We ran SevenNet-l3i5 (machine-learned potential) on Ru2CoNi2Al5 (P4/mmm) and found that its lowest Γ-point phonon frequency excluding acoustic modes (imaginary reported as negative) is 67.21 cm-1.
When the point defect Al(Sn) (site 5 of 7) in ordered Sn0.4375Ge0.375Si0.1875 (P3m1) (substituted fraction x = 1/21) is calculated with r²SCAN, the density of states within about 0.4 eV of the Fermi energy is 0.097 states/eV per atom.
When MgPtIn (F-43m) is calculated with r²SCAN, the cell parameter a is 6.320 Å, the mass density is 8.795 g/cm³, the average nearest-neighbor distance is 2.736 Å and the average distance between In and its 4 nearest neighbours is 2.736 Å.
We ran PBEsol on the Al3Pt2Sr2 (001) surface (C2/m) (12.9 Å thick film) and found that its work function Φ is 3.37 eV.
We ran r²SCAN on Sr2Pd4P3 (I-4m2) and found that its density of states within about 0.2 eV of the Fermi energy is 0.439 states/eV per atom.
When ordered PbSe0.8Te0.2 (I4/mmm) is calculated with HSE06, the calculated energy band gap is 0.67 eV.
When CaGaBSnO6 (R3) is calculated with HISS (remark: doubtful: the cell and its end members may not have kept one structure), the E_mix (ref. CaB2SnO6 and CaGa2SnO6, both R-3) is 132.7 meV per atom.
When the point defect Nb(Pt) (11-fold site) in Pt2Ge (P31m) (substituted fraction x = 1/18) is calculated with optB88-vdW (remark: doubtful: it includes the strain energy of another functional's geometry), the substitution energy is -0.05 eV.
When a neutral Pt-on-Si antisite (5-fold site) in La2Pt4GeSi3 (P-4m2) (30-atom cell) is calculated with PBEsol, the density of states within about 0.4 eV of the Fermi energy is 0.484 states/eV per atom.
We ran MS0 on Sr4S3 (R-3m) (remark: doubtful: it includes the strain energy of another functional's geometry) and found that its formation energy is -2.00 eV/atom.
When the Nb10C7 (110) surface (C2/m) (9.7 Å thick film) is calculated with r²SCAN, the density of states within about 0.2 eV of the Fermi energy is 0.531 states/eV per atom.
We ran LDA on Cu5Au6Ni (Immm) and found that its density of states within about 0.4 eV of the Fermi energy is 0.407 states/eV per atom.
When the (110) surface of tetragonal GeP (I4mm) (5.0 Å film) is calculated with r2SCAN+D3(BJ) (remark: doubtful), the density of states within about 0.2 eV of the Fermi energy is 0.411 states/eV per atom.
We ran r²SCAN on the neutral point defect Be(i) in Cu2BeI4 (I-42m) (35-atom simulation cell) and found that its largest displacement magnitude among host-lattice atoms is 3.184 Å.
When the InTi3N (100) surface (C2/m) (17.7 Å thick film) is calculated with PBEsol, the work function Φ is 3.96 eV.
When a neutral Ag vacancy in CsAgSe4 (P212121) (24-atom cell, from the pure elements) is calculated with PBEsol, the E_form is 1.00 eV.
We ran PBEsol on the EuLiO2 (100) surface (Pnma) (11.3 Å thick film) and found that its net spin moment is 1.50 Bohr magnetons per atom.
We ran SevenNet-l3i5 (machine-learned potential) on BaSrTi2O6 (Fm-3m) and found that its atomic volume is 12.7 A^3/atom.
We ran r²SCAN on the (110) surface of CoNiCu3 (I4mm) (3.5 Å film) and found that its density of states within about 0.2 eV of the Fermi energy is 0.717 states/eV per atom, its spin polarisation in the vicinity of the Fermi level is -54.52 % and its maximum local spin moment is 2.052 μB.
We ran r²SCAN on the neutral point defect N(i) in Rh6LaGe4 (P-6m2) (33-atom simulation cell) and found that its density of states within about 0.4 eV of the Fermi energy is 0.404 states/eV per atom.
When V2Ti2C3N (R-3m) is calculated with SevenNet-l3i5 (machine-learned potential), the atomic volume is 9.4 A^3/atom.
We ran PBEsol on the point defect Si(Ga) (site 1 of 2) in Al2Ga4P3As3 (P-4m2) (substituted fraction x = 1/16) (remark: doubtful) and found that its substitution energy is 1.24 eV.
We ran MACE-MPA-0+D3(BJ) (machine-learned potential) on Al6PSb5 (Pmm2) and found that its atomic volume is 27.2 A^3/atom.
We ran r2SCAN+SOC on the (110) surface of YPd2Sn (Fm-3m) (4.7 Å film) and found that its surface energy σ is 1.00 J/m^2.